Calculated properties

When AuGdOS (Cmme, orthorhombic) is calculated with SevenNet-0 (machine-learned potential), the average volume per atom is 18 Å³/atom.

We ran r²SCAN on AlHfNi (P-62m, hexagonal) (under uniaxial strain of -1.2% in the [1-100] direction) and found that its unit-cell edge length a is 6.764 Å, its lattice parameter c is 3.469 Å, its theoretical density is 9.541 g/cc, its average nearest-neighbor distance ⟨dNN⟩ is 2.542 Å, its shortest Hf–neighbor distance in the first coordination shell is 2.679 Å and its longest Hf bond length in the first coordination shell is 2.987 Å.